Computed values

According to DFT (r2SCAN), Th<sub>2</sub>C (space group P-3m1, trigonal) has a shear modulus of 37 GPa and a Young's modulus of 92 GPa.